At the r2SCAN level, Au-197 Mossbauer data on AuRu$_2$Ta [#123] shows a quadrupolar splitting for Au of -0.06 mm/s, an EFG tensor eigenvalue V$_{zz}$ for Au of -0.58 ×10²¹ V/m² and an electric field gradient asymmetry η at the gold nucleus of 0.00.
According to r2SCAN+rVV10, the 193Ir Mössbauer spectrum of BaIrBi3 [Pmn21] has a quadrupolar splitting for Ir of -1.46 mm/s, an EFG tensor eigenvalue V$_{zz}$ for Ir of -8.55 ×10²¹ V/m² and an electric field gradient asymmetry η at the iridium nucleus of 0.83.
At the r2SCAN level, the 193Ir Mössbauer spectrum of VRh6Ir2 [C2/m] shows a quadrupolar splitting for Ir of 0.62 mm/s, an EFG tensor eigenvalue V$_{zz}$ for Ir of 3.90 ×10²¹ V/m² and an electric field gradient asymmetry η at the iridium nucleus of 0.37.
At the r2SCAN level, the 193Ir Mössbauer spectrum of Ti4Rh3Ir [P4/mmm] shows a quadrupolar splitting for Ir of 0.04 mm/s.
According to r2SCAN, Au-197 Mossbauer data on AuMn [#123] has a quadrupolar splitting for Au of -0.60 mm/s, an EFG tensor eigenvalue V$_{zz}$ for Au of -5.70 ×10²¹ V/m² and an electric field gradient asymmetry η at the gold nucleus of 0.00.
At the r2SCAN level, Ir-193 Mossbauer data on Au$_3$IrHf$_2$ [#99] shows a quadrupolar splitting for Ir of -3.83 mm/s, an EFG tensor eigenvalue V$_{zz}$ for Ir of -24.9 ×10²¹ V/m² and an electric field gradient asymmetry η at the iridium nucleus of 0.00.
At the r2SCAN level, Au-197 Mossbauer data on AuIr$_3$Y$_2$Si$_4$ [#115] shows a quadrupolar splitting for Au of 0.93 mm/s, an EFG tensor eigenvalue V$_{zz}$ for Au of 8.73 ×10²¹ V/m² and an electric field gradient asymmetry η at the gold nucleus of 0.00.
At the r2SCAN level, the 193Ir Mössbauer spectrum of Sr2La6Cu3IrO16 [C2/m] shows a quadrupolar splitting for Ir of -2.98 mm/s, an EFG tensor eigenvalue V$_{zz}$ for Ir of -18.9 ×10²¹ V/m² and an electric field gradient asymmetry η at the iridium nucleus of 0.34.
According to r2SCAN, the 197Au Mössbauer spectrum of SrMgAu2Al [I-4m2] has a quadrupolar splitting for Au of 1.97 mm/s, an EFG tensor eigenvalue V$_{zz}$ for Au of 18.4 ×10²¹ V/m² and an electric field gradient asymmetry η at the gold nucleus of 0.27.
According to r2SCAN, Au-197 Mossbauer data on GaAuMn [#71] has a quadrupolar splitting for Au of 2.47 mm/s, an EFG tensor eigenvalue V$_{zz}$ for Au of 22.8 ×10²¹ V/m² and an electric field gradient asymmetry η at the gold nucleus of 0.37.
At the r2SCAN level, Au-197 Mossbauer data on AuZn$_2$Na$_3$O$_6$ [#12] shows a quadrupolar splitting for Au of 0.18 mm/s, an EFG tensor eigenvalue V$_{zz}$ for Au of 1.64 ×10²¹ V/m² and an electric field gradient asymmetry η at the gold nucleus of 0.53.
At the r2SCAN level, Ir-193 Mossbauer data on Ir$_6$Nb$_7$ [#166] shows a quadrupolar splitting for Ir of -2.85 mm/s, an EFG tensor eigenvalue V$_{zz}$ for Ir of -17.7 ×10²¹ V/m² and an electric field gradient asymmetry η at the iridium nucleus of 0.53.